{"formula": "GdLu₃S₆", "sg": "P2₁/m, No. 11", "xc": "r2SCAN", "average Bader volume of Gd [Å3]": 16.6, "average Bader volume of Lu [Å3]": 13.8, "average Bader volume of S [Å3]": 27.4}
{"formula": "K2Cu2Te5", "sg": "Cmcm", "xc": "r²SCAN+rVV10", "average Bader volume of K [Å3]": 21.0, "average Bader volume of Cu [Å3]": 15.2, "average Bader volume of Te [Å3]": 37.7}
{"formula": "Mg₄Rh₃Pd", "sg": "I4/mmm, No. 139", "xc": "r2SCAN", "average Bader volume of Mg [Å3]": 5.2, "average Bader volume of Rh [Å3]": 24.8, "average Bader volume of Pd [Å3]": 24.1}
{"formula": "Rh₂NiSb", "sg": "Pmmn, No. 59", "xc": "r2SCAN", "average Bader volume of Rh [Å3]": 15.5, "average Bader volume of Ni [Å3]": 11.0, "average Bader volume of Sb [Å3]": 15.7}
{"formula": "Sr₂PtCu", "sg": "Amm2, No. 38", "xc": "r2SCAN", "average Bader volume of Sr [Å3]": 21.5, "average Bader volume of Pt [Å3]": 37.2, "average Bader volume of Cu [Å3]": 28.1}
{"formula": "AgAlSe₂", "sg": "P4₂/m, No. 84", "xc": "r²SCAN+rVV10", "average Bader volume of Ag [Å3]": 27.0, "average Bader volume of Al [Å3]": 6.0, "average Bader volume of Se [Å3]": 38.5}
{"formula": "NaAl(AsO4)F", "sg": "C2/c", "xc": "r2SCAN", "average Bader volume of Na [Å3]": 7.9, "average Bader volume of Al [Å3]": 3.1, "average Bader volume of As [Å3]": 7.3, "average Bader volume of O [Å3]": 14.5, "average Bader volume of F [Å3]": 11.9}
{"formula": "Zr₂Ni", "sg": "Pnma, No. 62", "xc": "r2SCAN", "average Bader volume of Zr [Å3]": 17.0, "average Bader volume of Ni [Å3]": 23.1}
{"formula": "Pd₈GeP₂", "sg": "C2/m, No. 12", "xc": "r2SCAN", "average Bader volume of Pd [Å3]": 15.4, "average Bader volume of Ge [Å3]": 13.2, "average Bader volume of P [Å3]": 12.4}
{"formula": "Y2PdAl", "sg": "P4/mmm", "xc": "r2SCAN", "average Bader volume of Y [Å3]": 16.6, "average Bader volume of Pd [Å3]": 28.1, "average Bader volume of Al [Å3]": 28.8}
{"formula": "LaSc₂ZrO", "sg": "P4/mmm, No. 123", "xc": "r2SCAN", "average Bader volume of La [Å3]": 26.1, "average Bader volume of Sc [Å3]": 14.9, "average Bader volume of Zr [Å3]": 34.5, "average Bader volume of O [Å3]": 12.5}
{"formula": "Rb3U3NpS8", "sg": "R-3m", "xc": "r²SCAN+rVV10", "average Bader volume of Rb [Å3]": 28.5, "average Bader volume of U [Å3]": 21.1, "average Bader volume of Np [Å3]": 20.9, "average Bader volume of S [Å3]": 33.0}
{"formula": "LaMnOSe2", "sg": "C2/m", "xc": "r2SCAN", "average Bader volume of La [Å3]": 19.4, "average Bader volume of Mn [Å3]": 10.8, "average Bader volume of O [Å3]": 12.8, "average Bader volume of Se [Å3]": 27.4}
{"formula": "Fe₃S", "sg": "I4̄, No. 82", "xc": "r2SCAN", "average Bader volume of Fe [Å3]": 11.1, "average Bader volume of S [Å3]": 15.7}
{"formula": "CaIr₂Si", "sg": "I4₁/amd, No. 141", "xc": "r2SCAN", "average Bader volume of Ca [Å3]": 12.6, "average Bader volume of Ir [Å3]": 24.8, "average Bader volume of Si [Å3]": 10.0}
{"formula": "C₂₄H₁₆CoN₁₀Se₂", "sg": "P1̄, No. 2", "xc": "r²SCAN+rVV10", "average Bader volume of Co [Å3]": 9.3, "average Bader volume of C [Å3]": 10.4, "average Bader volume of N [Å3]": 13.3, "average Bader volume of H [Å3]": 6.4, "average Bader volume of Se [Å3]": 41.1}